At the DFT-r2SCAN level, Ti4Pt4In2BiSb (I-4) (+4.5% axial strain in the [110] direction) (remark: doubtful) shows a static ε_r of 27.
At the DFT-PBEsol level, KGeO6I (P312) (+2.4% uniaxial strain along [1-100], other dimensions held) shows a static ε_r of 8.
At the DFT (LDA) level, half-Heusler ZrRuTe (remark: doubtful) shows a static ε_r of 27.
At the DFT-PBEsol level, Sr3La3P3TeSe2 (Cm) (remark: doubtful) shows a static ε_r of 20.
At the DFT-PBEsol level, MgCdSnSeS2 (Cm) (remark: doubtful) shows a static ε_r of 51.
At the DFT-PBEsol level, YScO2H2 (P-4m2) shows a static ε_r of 21.
At the DFT-PBEsol level, MgO (P3m1) (+2.4% shear strain between [1-100] and [11-20]) shows a static ε_r of 6. In the lab, unstrained MgO (Fm-3m) shows a static permittivity of 9.7 (298 K).
At the DFT-r2SCAN level, potassium peroxide (C2/m) shows a static ε_r of 5.
According to DFT-PBEsol, zinc-blende cadmium sulfide (F-43m) (remark: doubtful) has a static ε_r of 10. Experiment gives CdS (P63mc) a static permittivity of 8.9 (300 K).
According to DFT-PBEsol, aluminum niobate (F-43m) (under 4 GPa) has a static ε_r of 4. As measured, AlNbO4 (C2/m) at ambient pressure has a static permittivity of 12 (ceramic, at microwave frequency).
At the DFT-PBEsol level, barium aluminum tantalate (Fm-3m) shows a static ε_r of 23.
At the DFT-PBEsol level, Pb2CdS2Se (Cm) (biaxially strained by +3% in the (001) plane, cell otherwise fixed) (remark: doubtful) shows a static ε_r of 49.
At the DFT-r2SCAN level, CaMg3As2N6 (P1) shows a static ε_r of 9.
At the DFT-PBEsol level, ZnHfN2 (I-42d) ((001) in-plane biaxial strain of +1.6%) shows a static ε_r of 12.
At the DFT-r2SCAN level, Mg5S3Se2 (Cm) ((001) in-plane biaxial strain of -2.4%) shows a static ε_r of 6.
According to SOGGA, geikielite (magnesium titanate) has a static ε_r of 19. Measurements on it find a static permittivity of 16 (ceramic, at 1 MHz).